DFT results

When Au at the Hg position in wurtzite-stannite Cu2HgSiS4 (1 out of 4) is calculated with MS0 (remark: doubtful: it includes the strain energy of another functional's geometry), the substitution energy is 0.83 eV.
When Sn at the Nb position in cubic Laves phase NbCr2 (1 out of 8) is calculated with BEEF-vdW, the substitution energy is 0.25 eV.
We ran PBEsol on Si at the Bi position in La3CoBi in R-3m (1 out of 7) and found that its substitution energy is 1.41 eV.
When Ag substituting for Cd (site 2 of 2) in AcCd2BiO6 in R3 (1 in 6) is calculated with PET-OMat-S+D3(BJ) (machine-learned potential), the substitution energy is 2.65 eV.
We ran HSE06 on O at the F position in RaFAt in P4/nmm (1 out of 8) and found that its substitution energy is 3.97 eV.
When Gd at the Y position in LaYP2 in P4/mmm (1 out of 8) is calculated with HSE06, the substitution energy is 0.15 eV.
When I substituting for Te in Sn3S3Se2Te in P1 (1 in 4) is calculated with LDA (remark: doubtful: it includes the strain energy of another functional's geometry), the substitution energy is -0.99 eV.
When Cu substituting for Ni in MgNiO2 in Pmmm (1 in 8) is calculated with r2SCAN, the substitution energy is 1.31 eV.
We ran r2SCAN+SOC on Ru at the Nb position (site 2 of 2) in NbSe2 in P63/mmc (1 out of 16) (remark: doubtful: it includes the strain energy of another functional's geometry) and found that its substitution energy is 1.13 eV.
We ran MACE-MPA-0 (machine-learned potential) on In substituting for Zn in ZnAl3 in C2/m (1 in 9) and found that its substitution energy is 0.55 eV.
When Sb at the Pb position in CsKMgPb in Pm (1 out of 12) is calculated with r2SCAN+SOC (remark: doubtful: it includes the strain energy of another functional's geometry), the substitution energy is -0.72 eV.
We ran r2SCAN+D3(BJ)-ATM on Ir at the Al position in AlN (1 out of 24) (remark: doubtful: the cell isn't fully relaxed) and found that its substitution energy is 7.81 eV.
When Lu substituting for Sn in fluorite-type PtSn2 in Fm-3m (1 in 16) is calculated with rev-vdW-DF2, the substitution energy is -1.99 eV.
When Tl at the Ga position in BaCaZn2Ga2 in P-3m1 (1 out of 8) is calculated with HSE06, the substitution energy is 0.19 eV.
When Zn substituting for Ga in L12 ScGa3 in Pm-3m (1 in 24) is calculated with PBEsol, the substitution energy is 0.05 eV.
When Ga at the Cd position (site 1 of 4) in Mg3Cd4S6Se in Cm (1 out of 8) is calculated with r2SCAN, the substitution energy is 1.27 eV.
When Mo at the Si position in Ta2Si in I4/mcm (1 out of 8) is calculated with PET-OMAD-S (machine-learned potential), the substitution energy is 2.78 eV.
We ran HSE06 on Al at the Zn position in ZnAs2 in P43212 (1 out of 16) and found that its substitution energy is 0.62 eV.
When Li substituting for Pd (site 2 of 3) in Mg2Pd3Sn2 in R3m (1 in 12) is calculated with optB86b-vdW (remark: doubtful: it includes the strain energy of another functional's geometry), the substitution energy is 0.95 eV.
We ran LDA on Sr at the Ba position in BaLaTe2 in R3m (1 out of 7) (remark: doubtful: it includes the strain energy of another functional's geometry) and found that its substitution energy is 0.22 eV.
When Mn at the Al position in double perovskite Sr2AlTaO6 in Fm-3m (1 out of 4) is calculated with r2SCAN, the substitution energy is 3.64 eV.
When Ir at the W position in WO3 in P4/nmm (1 out of 8) is calculated with r2SCAN, the substitution energy is 7.76 eV.
We ran r2SCAN+SOC on N at the C position (site 2 of 3) in HfTi3Mo4C8 in P-1 (1 out of 24) (remark: doubtful: it includes the strain energy of another functional's geometry) and found that its substitution energy is -1.45 eV.
We ran r2SCAN on Sc substituting for Ca in Ca2Zn7Al in P-4m2 (1 in 8) and found that its substitution energy is 0.10 eV.